Calculated properties

compound, case, method, remark, absolute IR intensity A per cell (E-field perpendicular to the surface) [km/mol]
α-cristobalite SiO2(101) with 4.9 single silanols per nm², "band of the wag of CH2 bonded to two C (one mode per cell) at the reacting site after the step O-H* + Si(nPr)(OMe)3 → O-Si(nPr)(OMe)2* + MeOH, 1.6 nm² cell", rev-vdW-DF2, not checked against measurements; the product may have lower forms, 0.6
(2×1) reconstruction of clean Si(001), "band of the Si-P stretch of PH2 bonded to Si (mixed with the motion of the slab's own bonds; one mode per cell) at the reacting site after the step PH3(g) → PH2* + H* (at the two atoms of one dimer (bare Si and bare Ge)), 2.4 nm² supercell", r2SCAN+rVV10, "not checked against measurements; this method's intensities are noisy on Si and Ge, and weak ones by twofold or more; the product may have lower forms", 2.3